DFT results

## Hf$_4$SnS$_9$Se (P3m1, No. 156), at 6 GPa
r2SCAN+D3(BJ) results
electron effective mass: 0.51 m_e

## CdSnP$_2$ chalcopyrite, sheared by +3.6% between the [110] and [001] axes
r2SCAN results
electron effective mass: 0.07 m_e
experiment: unstrained CdSnP2 (I-42d): electron mass = 0.035 m_e (density-of-states)